Computed values

Cs$_{2}$La$_{2}$Ti$_{3}$O$_{10}$ [I4/mmm, #139] | r²SCAN | E$_{f}$ -3.3 eV atom⁻¹
CaMnC [P4/mmm, #123] | r²SCAN | E$_{f}$ 0.1 eV atom⁻¹
CaMnFeO$_{4}$ [P$\bar{6}$, #174] | r2SCAN+U | E$_{f}$ -2.2 eV atom⁻¹
GdAgHg$_{4}$Cd$_{6}$Te$_{6}$Se$_{6}$ [P1, #1] | r2SCAN+rVV10 | E$_{f}$ -0.5 eV atom⁻¹
MnTaN$_{2}$ [Cmcm, #63] | r2SCAN+rVV10 | E$_{f}$ -1.0 eV atom⁻¹
In$_{2}$GaAlAs$_{4}$ [P222$_{1}$, #17] | r²SCAN | E$_{f}$ -0.5 eV atom⁻¹
KHf$_{3}$N$_{4}$ [R$\bar{3}$m, #166] | r2SCAN+rVV10 | E$_{f}$ -1.7 eV atom⁻¹
Cu$_{2}$SiO$_{3}$ [Immm, #71] | r²SCAN | E$_{f}$ -1.6 eV atom⁻¹
Y$_{3}$NiAlO$_{7}$ [P6$_{3}$, #173] | r2SCAN+U | E$_{f}$ -3.3 eV atom⁻¹
Cd$_{2}$Cr$_{3}$IrS$_{8}$ [P4$_{3}$32, #212] | r²SCAN | E$_{f}$ -0.9 eV atom⁻¹
Zn2SnSiP4 [I-4] | r2SCANh | E$_{f}$ -0.3 eV atom⁻¹
Hg2GeTe3Se [P-4] | r²SCAN | E$_{f}$ -0.2 eV atom⁻¹
Rb$_{3}$GdSc$_{2}$O$_{6}$ [P6$_{3}$/mcm, #193] | r²SCAN | E$_{f}$ -2.9 eV atom⁻¹
La$_{5}$Tl$_{3}$ [I4/mcm, #140] | r²SCAN | E$_{f}$ -0.5 eV atom⁻¹
LiCo3O6 [C2/m] | r²SCAN | E$_{f}$ -1.3 eV atom⁻¹
InAlSe$_{2}$ [C2/c, #15] | r2SCAN+rVV10 | E$_{f}$ -0.8 eV atom⁻¹
Li3MgCd2Te3Br3 [Pmn21] | r²SCAN | E$_{f}$ -1.2 eV atom⁻¹
sodium ditungstate (Na$_{2}$W$_{2}$O$_{7}$) [P2$_{1}$/c, #14] | r²SCAN | E$_{f}$ -2.3 eV atom⁻¹; vs measured: Na2W2O7 (Cmce): formation enthalpy = -574.8 kcal/mol (298 K)
Zn$_{2}$VO$_{4}$ [Imma, #74] | r2SCAN+U | E$_{f}$ -2.0 eV atom⁻¹
LiScU$_{2}$O$_{4}$Cl$_{8}$ [C2, #5] | r2SCAN+rVV10 | E$_{f}$ -2.5 eV atom⁻¹
Cd$_{16}$Ge$_{16}$N$_{31}$H [P1, #1] | r2SCANh | E$_{f}$ -0.1 eV atom⁻¹
CuBe3AlO5 [R3m] | r²SCAN | E$_{f}$ -2.7 eV atom⁻¹
CuIrO$_{2}$ [P6$_{3}$/mmc, #194] | r2SCAN+U | E$_{f}$ -0.6 eV atom⁻¹
Mn$_{5}$Al$_{8}$ [I4/m, #87] | r²SCAN | E$_{f}$ -0.2 eV atom⁻¹; vs measured: Mn5Al8 (R3m): formation enthalpy = -40.8 kcal/mol (298 K)
2H-zinc selenide | r2SCAN+rVV10 | E$_{f}$ -0.8 eV atom⁻¹; vs measured: ZnSe (F-43m): formation enthalpy = -163 kJ/mol (298 K)
Ca$_{2}$HfTiO$_{6}$ [R3, #146] | r2SCAN+U | E$_{f}$ -3.6 eV atom⁻¹
silver(II) fluoride (AgF$_{2}$) [Fmm2, #42] | HSE06+D3 | E$_{f}$ -1.0 eV atom⁻¹; vs measured: AgF2 (Pbca): formation enthalpy = -1.28 eV/atom (298 K)
Co2Ni5Al [I4/mmm] | r²SCAN | E$_{f}$ -0.2 eV atom⁻¹
Mg$_{10}$ZnO$_{10}$(OH)F [R3m, #160] | r2SCAN+rVV10 | E$_{f}$ -2.9 eV atom⁻¹
TlGaSiSe$_{4}$ [I222, #23] | r2SCAN+rVV10 | E$_{f}$ -0.6 eV atom⁻¹
Al$_{4}$Sb$_{3}$As [Pmn2$_{1}$, #31] | r2SCAN+rVV10 | E$_{f}$ -0.3 eV atom⁻¹
NaSr$_{6}$O$_{6}$(O$_{2}$) [Cm, #8] | r²SCAN | E$_{f}$ -2.5 eV atom⁻¹